Simulation summary

We ran HSE06 on Mg2SeS (No. 123) and found that its calculated bandgap is 3.02 eV.

When Ga2Al2PN3 (No. 42) is calculated with PBEsol, the calculated bandgap is 1.06 eV.